Simulation summary

compound  symmetry  functional  result  lab value
Al10Si2O19  Cmc21  r2SCAN meta-GGA  shear modulus 85.0 GPa; Young's modulus 218 GPa; Poisson ratio 0.28; density 3.13 g/cm³; hydrostatic bulk modulus 162 GPa; universal anisotropy index 0.20  Al5SiO9.5 (alloy, mullite, Pbam): density = 3.11 g/cm³ (single crystal, 298 K), bulk modulus = 171 GPa (single crystal, 298 K, derived from single-crystal elastic constants, Brillouin spectroscopy)
NaMg2AlTe4  Pmn21  r²SCAN+rVV10  calculated band gap 2.97 eV  -
LiMnPuO6  P-31c  r2SCAN meta-GGA  nearest neighbours (Mn–O) 1.89 Å; nearest neighbours (Pu–O) 2.00 Å; nearest neighbours (Li–O) 2.22 Å  -
Ta3NbW  C2/m  r2SCAN meta-GGA  absorption of a small sphere in water (400 to 700 nm) 14 μm²/μm³; absorption of a small sphere in water (700 to 1350 nm) 5.6 μm²/μm³  -
ordered Hf0.5Zr0.5AuGa  P-6m2  r2SCAN meta-GGA  interband ε2 (3 eV) 15; interband ε2 (5 eV) 9.6  -
CaCu6Ga12  R-3m  r2SCAN meta-GGA  absorption of a small sphere in water (400 to 700 nm) 7.6 μm²/μm³; absorption of a small sphere in water (700 to 1350 nm) 1.9 μm²/μm³  -
NiCr2Ti3(PO4)6  P1  r²SCAN+U  formation energy -2.58 eV per atom  -
La5Tc2O12  C2/m  r2SCAN meta-GGA  nearest neighbours (Tc–O) 1.95 Å; nearest neighbours (La–O) 2.41 Å  -
Sr2GdRuO6  P21/c  r2SCAN meta-GGA  mean spins with what they induce (Gd) 6.96 μB; mean spins with what they induce (Ru) 2.9 μB  -
AgCu3F6  C2/m  r²SCAN+U  energy above hull 90 meV/atom; density 5.52 g/cm³  -
Y5Cu4Ag  P4/mmm  r2SCAN meta-GGA  plasma frequency 4.88 eV; rms Fermi velocity 5.99 ×10⁵ m/s; resistivity times mean free path 12.6 ×10⁻¹⁶ Ω m²; lowest plasma frequency 4.59 eV; highest plasma frequency 5.02 eV; resistivity times mean free path along best axis 11.5 ×10⁻¹⁶ Ω m²  -
Ti6ZnGa  P4/mmm  r2SCAN meta-GGA  formation energy -0.23 eV per atom  -